* tetragonal BaMg2Sn2O7 (I4/mmm): DFT-r2SCAN electron effective mass mn* (density of states) 0.32 mₑ, effective conduction band density of states (300 K) 4.6e+18 cm⁻³, energy separation to the next conduction band 2.20 eV, effective mass of holes 1.6 mₑ, valence-band density-of-states effective mass 3.7 mₑ, NV (300 K) 1.8e+20 cm⁻³